With r2SCAN+rVV10, we obtain for amorphous Hf₃₀.₃Zr₃O₆₆.₇ (remark: a learned potential made the glass) a density (d) of 9.091 g/cc, an E-modulus of 147 GPa, an avg. CN of cations of 6.38, an average bond length of 2.103 angstrom and an energy of formation of -3.72 eV per atom.

With r2SCAN meta-GGA, we obtain for amorphous Si–Ca–Mg–Al–O–N (24.3 at.% Si, 7.9 at.% Ca, 7.9 at.% Mg, 4 at.% Al, 26.8 at.% O and 29.1 at.% N) (remark: a learned potential made the glass) an ε(0) of 9.61.

With r2SCAN meta-GGA, we obtain for amorphous Hf75Lu25 oxide (remark: a learned potential made the glass) an ε(0) of 18.3.

With r2SCAN with HSE06's shift, we obtain for amorphous GeAsTeSe (atomic ratio Ge:As:Te:Se = 50:17:9:24) (remark: a learned potential made the glass; this method failed a lab check: Tauc gap, between like materials) a calculated Tauc gap of 0.544 eV.

Calculations on amorphous Hf–Si–Sr–O–N (22.8 at.% Hf, 11.8 at.% Si, 4.7 at.% Sr, 34.6 at.% O and 26.1 at.% N) with r2SCAN meta-GGA (remark: a learned potential made the glass) yield an ε(0) of 18.3.

With r2SCAN meta-GGA, we obtain for amorphous Zr–Si–O–N (18.8 at.% Zr, 18 at.% Si, 42.3 at.% O and 20.9 at.% N) (remark: a learned potential made the glass) an ε(0) of 15.2.

With r2SCAN meta-GGA, we obtain for amorphous Si37Sr37Al26 oxide (remark: a learned potential made the glass) an ε(0) of 8.82.

With r2SCAN+rVV10, we obtain for amorphous Hf50Y39Si11 oxynitride with 13% N (remark: a learned potential made the glass) a density (d) of 7.216 g/cc, an E-modulus of 137 GPa, an avg. CN of cations of 6.06, an average bond length of 2.167 angstrom and an energy of formation of -3.43 eV per atom.

With r2SCAN with HSE06's shift, we obtain for amorphous Ti₁₇.₃Si₁₆O₆₆.₇ (remark: a learned potential made the glass) a calculated Tauc gap of 4.41 eV and a n at 633 nm of 1.876.

Calculations on amorphous Sn₁₃.₆In₉.₂Zr₈.₉W₂.₄O₆₅.₉ with r2SCAN+rVV10 (remark: a learned potential made the glass) yield a density (d) of 6.421 g/cc, an E-modulus of 119 GPa, an avg. CN of cations of 6.00, an average bond length of 2.101 angstrom and an energy of formation of -2.30 eV per atom.

With r2SCAN meta-GGA, we obtain for amorphous Hf₁₇Ti₁₁.₇Zr₄.₇O₆₆.₇ (remark: a learned potential made the glass) an ε(0) of 24.3.

Calculations on amorphous Nb₁₀.₁Zr₂.₂Te₁₉.₃O₆₈.₄ with r2SCAN+rVV10 (remark: a learned potential made the glass) yield a density (d) of 5.092 g/cc, an E-modulus of 49.7 GPa, an avg. CN of cations of 4.70, an average bond length of 1.971 angstrom and an energy of formation of -1.89 eV per atom.